zirconium mononitride in Fm-3m, no. 225, shear plane (111), shear direction [11-2], remaining stresses zero by DFT-r2SCAN (remark: not checked against measurements; in r2SCAN an instability sets in before the peak) => γ_eng at τ_peak 45.5 %
Si(CH3)3(OH)/Mo(110) by rev-vdW-DF2 (remark: this method missed its lab check) => Ead (negative = bound) -1.01 eV, ΔEf [CH4(g)/SiH4(g)/H2O(g)/H2(g) reference] -1.16 eV
a-SiC:H (42 at.% H, Si40C44H60), reaction Si-Si + HF → Si-F + H-Si of one molecule with one Si-Si bond, at one 2.49 Å bond picked for a low product, with the attacked Si bonded to 1 H, 2 C and 1 Si, and the leaving Si to 3 C and 1 Si at angles of 98°, 107° and 135° to the bond, in the product by r2SCAN+rVV10 (remark: the glass is a bond-switching model) => net atomic charge on the attacked Si (Bader) 2.89 e, q_Bader(leaving Si) 2.69 e, AIM charge on the fluorine atom from the reactant molecule -0.88 e, Bader effective charge of the H atom that undergoes transfer -0.68 e
OH-terminated a-MoO3 (4.1 OH/nm²) as a model for molybdenum native oxide, reaction C2H5O* → C2H4 + OH* at a full inhibitor layer of ethanol (bound by EtOH + OH* → C2H5O* + H2O; 3.4 per nm²), slab cell with a surface area of 1.46 nm² by transition-state theory on HSE06-D3(BJ)//r2SCAN+rVV10 (remark: r2SCAN+rVV10 missed its lab check on layers' densities and losses; from a constrained structure, not a true saddle; one patch of a glass that a learned potential made; with estimated vibrations) => log10 of the forward rate constant in s⁻¹ at 250 °C -2.1
amorphous SiCN:H with a hydrogen content of 39 at.% (simulation cell Si36N22C28H54), reaction Si-H + HBr → Si-Br + H2 of one molecule with one Si-H bond, r(Si–H) = 1.5 Å, one bond selected for low ETS, attacked Si CN = 1 (H) + 2 (N) + 1 (C), leaving H CN = 1 (Si) by PBE0-D3(BJ) on r2SCAN+rVV10 geometries (remark: barely checked against measurements; the glass is a bond-switching model; probably about 0.2 eV too low, to judge by coupled cluster on molecules) => transition state energy ETS (referenced to the free gas and pristine glass) 0.53 eV, ETS − E(lowest state of the molecule beside the bond) 1.08 eV
rutile-structured TiO2 with 2 calcium substituted for titanium and 2 missing oxygen atoms per 8 formula units, lowest arrangement found, stress-free, space group Ima2, the ideal rutile cell's axes a ≤ b, single domain at 0 K and fixed strain by r2SCAN+rVV10 with PBEsol's Born charges and ε∞ (remark: this method missed its lab check; the rutile cell is probably only metastable; the rutile cell is partly reconstructed; undoped rutile TiO2 comes out much too soft) => average static permittivity ⟨εs⟩ 23.4, a-axis static dielectric constant 19.9, b-axis static dielectric constant 19.9, static εr along c 30.5
acetic acid adsorbed on hydroxylated anatase TiO2(001), with 4.7 terminal OH per nm², molecular adsorption, coverage 0.78 nm⁻² by r2SCAN+rVV10 (remark: the real surface's reconstruction is left out) => Bader net charge on the adsorbed molecule or its fragments 0.02 e, vacuum level shift ΔE_vac due to adsorption -0.35 eV
an O vacancy near the interface of amorphous Al2O3 on amorphous InGaZnO4, 1.5 Å into the amorphous InGaZnO4 from interface 1, at a site bonded to 1 Ga + 2 In by HISS (remark: one site in one model; the glass itself may hold the carrier; a nearby site is lower; a lower state of another sort isn't counted; the carrier is trapped on other atoms nearby; a lower structure may be missing; the same calculation in HSE06 missed its lab check) => ε(+2/0) − E_VBM, a-InGaZnO4 3.32 eV
six-coordinate site of α-AlF3(01-12), ligand transfer F* + BCl3 → Cl* + BFCl2, which hands Cl to a top Al atom (originally bonded to 6 F; already with 1 Cl in place of as many F), A = 1.92 nm² per surface cell by r2SCAN+rVV10 (remark: the ligand ends on another atom) => zero-point energy correction to the reaction energy, from separated reactants to separated products 0.01 eV
beta-gallia in C2/m, no. 12, substitutional nitrogen impurity at the oxygen site, three-coordinate oxygen site (two Ga_tet neighbors), defect charge -1, electron–phonon scattering not included, 1 × 10²⁰ defects per cm³ by r2SCAN + T-matrix and Boltzmann transport (remark: this method missed its lab check on dopants that give free carriers) => average phonon-defect scattering rate at 1.5 THz due to the mass difference only 0.00029 ns⁻¹, average phonon-defect scattering rate at 2 THz due to the mass difference only 0.0010 ns⁻¹, average phonon-defect scattering rate at 3 THz due to the mass difference only 0.0050 ns⁻¹, average phonon-defect scattering rate at 4 THz due to the mass difference only 0.019 ns⁻¹, average phonon-defect scattering rate at 6 THz due to the mass difference only 0.92 ns⁻¹
isolated neutral He–Pt atom pair, lowest state found, referenced to the free atoms by scalar-relativistic MP2 (remark: not checked against measurements) => V(r = 0.35 Å) 699.7 eV, V(r = 0.4 Å) 491.8 eV, V(r = 0.45 Å) 351.5 eV, V(r = 0.5 Å) 254.9 eV
amorphous 4:1:1 indium-gallium-zinc oxide, Zn atom (neighbours O at 1.90, 1.96, 2.03 and 2.16 Å; nearest metal Zn at 3.04 Å; 4.82 Å from the defect) at an O vacancy (charge +1; the missing O was bonded to 2 In and 1 Ga; nearest metals In at 1.5 Å, Ga at 2.6 Å, In at 2.7 Å, Zn at 3.2 Å and In at 4.7 Å) by DFT-r2SCAN (remark: a learned potential made the glass; this form is never the stable one in HSE06) => local s spin magnetization inside the PAW sphere 0.003 electrons, p-electron spin moment of the atom within its PAW sphere 0.002 electrons, d-projected spin population within the atomic PAW sphere 0.000 electrons
WF6 on hydroxylated wz-ZnO(10-10) (3.0 terminal OH, 3.0 bridging OH, 3.0 H2O per nm²), molecular adsorption, coverage 0.75 nm⁻² by r2SCAN+rVV10 (remark: not checked against measurements; a bond of the surface opens) => energy of adsorption, negative when adsorption is favorable -1.82 eV
the gas-phase reaction BH2F → BH2 + F by ωB97M-V//PBE0-D3(BJ) (remark: not checked against measurements) => bond-breaking enthalpy at 298 K 711.2 kJ mol⁻¹, free energy change ΔG for the reaction at 298 K, 1 bar 672 kJ mol⁻¹, free energy change ΔG for the reaction at 500 K, 1 bar 645 kJ mol⁻¹, free energy change ΔG for the reaction at 700 K, 1 bar 617 kJ mol⁻¹
amorphous In-Ga-Zn oxide (In:Ga:Zn = 4:2:3), In atom (neighbours O at 2.07, 2.11, 2.12 and 2.13 Å; H at 1.89 Å; nearest metal In at 3.25 Å; 1.89 Å from the defect) at an O vacancy holding one H (charge +1; as H on metal; the missing O was bonded to 3 In and 1 Zn; nearest metals In at 2.1 Å, In at 2.3 Å, Zn at 2.4 Å, In at 2.7 Å and Zn at 3.1 Å) by LAK on r2SCAN geometries (remark: such values missed their lab check, which had only other elements; a learned potential made the glass) => indium-115 quadrupolar coupling C_Q -216 MHz, quadrupolar asymmetry parameter ηQ 0.88
gas-phase silylation Ir(EtCp)(chd) + SiH4 → Ir(SiH3)(chd) + EtCpH, EtCpH: 1-ethylcyclopentadiene, chd: 1,3-cyclohexadiene by ωB97X-D3(BJ) => entropy of the singlet transition state relative to the separated reactants at 298 K and 1 bar -153.2 J/(mol K), ZPVE term in the enthalpy barrier for the singlet channel with respect to infinitely separated reactants 1.8 kJ mol⁻¹
the reaction CHCNC* → CHC* + CN* on Al/Ir-terminated IrAl(110) by harmonic transition-state theory on RPBE//rev-vdW-DF2 => log10 of the rate constant of the forward reaction in s⁻¹ at 200 °C 11.0, log10 of the rate constant of the forward reaction in s⁻¹ at 300 °C 11.5, log10 of the rate constant of the forward reaction in s⁻¹ at 400 °C 11.8, log10(k_rev/s⁻¹) at 300 °C, per site at unit coverages 6.9
isolated neutral Nb–Pt atom pair, energies in the center-of-mass system, collision at zero impact parameter, lowest state found by scalar-relativistic CCSD(T) (remark: not checked against measurements; lacks spin-orbit coupling, which matters here) => minimum approach distance at an energy of 1 eV 1.739 Å, minimum approach distance at an energy of 3 eV 1.690 Å, minimum approach distance at an energy of 10 eV 1.576 Å, minimum approach distance at an energy of 30 eV 1.408 Å, minimum approach distance at an energy of 100 eV 1.178 Å
OH-terminated amorphous HfO2 (6.7 OH nm⁻²), reaction O-H* + Hf(NEtMe)4 → O-Hf(NEtMe)3* + HNEtMe (Hf(NEtMe)4 = tetrakis(ethylmethylamido)hafnium) at a full inhibitor layer of bis(dimethylamino)dimethylsilane (bound by SiMe2(NMe2)2 + H* → SiC4H12N* + C2H7N; 1.7 per nm²), slab cell with a surface area of 1.19 nm² by r2SCAN+rVV10 (remark: not checked against measurements; a surface atom is drawn up, over an unknown barrier; an unconfirmed saddle; one patch of a glass that a learned potential made) => transition-state energy relative to the separated reactants 0.76 eV, Ea from the adsorbed state 1.78 eV, change in transition-state energy on inhibition, inhibited minus uninhibited, most favourable site on each surface 2.92 eV
Si3Ge (space group P-4m2) with 4.17% of the Si atoms replaced by As (1.5×10²¹ cm⁻³), ordered alloy, periodic array of neutral dopants, site beside 2 Si and 2 Ge, at the undoped r2SCAN lattice, site symmetry mm2, no spin-orbit coupling by HSE06 on r2SCAN geometries (remark: this method missed its lab check; another form is close in energy, and other methods may prefer it; the sampled k-points may miss some valleys) => EF relative to the VB edge 1.388 eV, optical m* for n-type carriers 0.454 m₀, ħω_p 2.14 eV
reaction Al(CH3CH(CH2)CH3)(CH2CHCH2)* → Al(CH3CH(CH2)CH3)* + CH2CHCH2* on Al/Rh-terminated RhAl(110) by harmonic transition-state theory on optB88-vdW//rev-vdW-DF2 (remark: the same calculation in rev-vdW-DF2 missed its lab check on barriers) => log10 of the rate constant of the forward reaction in s⁻¹ at 200 °C 9.2, log10 of the rate constant of the forward reaction in s⁻¹ at 300 °C 9.7, log10 of the rate constant of the forward reaction in s⁻¹ at 400 °C 10.0, log10(k_rev/s⁻¹) at 300 °C, per site at unit coverages 7.3
O diffusion toward the bulk at the Cu(111) surface, θ_O = 2.0 atoms/nm², lowest surface minimum → lowest subsurface minimum ≤ 2.15 Å deep by BEEF-vdW on rescaled rev-vdW-DF2 geometries => effective barrier for the overall process, ZPE not included 1.32 eV
gas-phase dissociative ionization e⁻ + B(CH2Ph)Cl2 → B(CH2Ph)Cl⁺ (rearranged) + Cl + 2 e⁻ by B2GP-PLYP-D3(BJ)//ωB97X-D3(BJ) (remark: not checked against measurements) => minimum energy thermochemically required for the reaction at 0 K 11.36 eV
gas-phase reaction AuMe(NH3) → AuMe + NH3 by a collision-limit estimate on r2SCAN-D4//PBE0-D3(BJ) (remark: not checked against measurements) => log10(k∞,max/s⁻¹) at 200 °C 3.6, log10(k∞,max/s⁻¹) at 300 °C 5.9, log10(k∞,max/s⁻¹) at 400 °C 7.6